Calculated properties

[ωB97M-V//ωB97X-D3(BJ)] protonolysis reaction B(CH3)3(g) + HCOOH(g) → B(CH3)2(OCHO)(g) + CH4(g) (remark: this method missed its lab check on activation energies): activation enthalpy ΔH‡ at 298 K for the singlet pathway from isolated reactants = 34.5 kJ/mol
[r2SCAN-D4//PBE0-D3(BJ)] the gas-phase reaction Ge(OMe)4 + HF → GeF(OMe)3 + MeOH (remark: not checked against measurements; the barrier from the reactants' complex may be much higher): one-step activation enthalpy at 298 K relative to the separated reactants = 5.5 kJ/mol